DFT results

Q: What does r2SCAN molecular dynamics give for the recoil ejection of Si from the surface of Br-passivated 2×1 Si(100) surface with each dimer atom capped by a single Br (kick along the outward normal to the Si atom, which has 4 Si-Si bonds to the surface and lies 3.31 Å below the highest atom, 1.18 nm² cell at 0 K) (remark: not checked against measurements)?
A: The est. post-escape outward K.E. of Si (recoil energy 17.93 eV) is 1.45 eV and the est. post-escape outward K.E. of Si (recoil energy 19.77 eV) is 3.70 eV.